Simulation summary

Calculations on Mg3Cd2HgS6 (P3m1) with r2SCAN+SOC yield a calculated smallest direct gap of 1.471 eV.